Calculated properties

r2SCAN with spin–orbit coupling predicts that BaCaMgSb2 [#36] (remark: The undoped crystal's own electrons and holes change the coefficient by 10 μV/K or more up to 10¹⁸ per cm³ at 600 K and up to 10¹⁹ at 900 K, and the second set's often at heavier doping and lower temperature too. Those values hang on the gap, and on giving electrons and holes the same relaxation time. r2SCAN usually makes a gap too narrow. HSE06 gives these bands a gap of 0.63 eV) has an undoped Seebeck coefficient at room temperature in the density-of-states scattering model of 70 μV/K, an undoped Seebeck coefficient at 600 K in the density-of-states scattering model of -18 μV/K and an undoped Seebeck coefficient at 900 K in the density-of-states scattering model of -51 μV/K. r2SCAN with spin–orbit coupling gives indium sulfide [#36] an undoped Seebeck coefficient at 900 K in the density-of-states scattering model of -912 μV/K.